r2SCAN run on Ac1 La1 O2 Te1 [#107], at a temperature of 600 K finished: lattice thermal conductivity κ_L = 3.1 W/mK, lattice thermal conductivity κ_pure of isotopically pure material = 3.1 W/mK, lattice thermal conductivity of a polycrystal with 100 nm grains = 2.5 W/mK, phonon thermal diffusivity = 1.8 mm²/s, C_V = 1.71 MJ/(m³ K), heat-capacity-weighted anharmonic linewidth-to-frequency ratio in percent = 3.5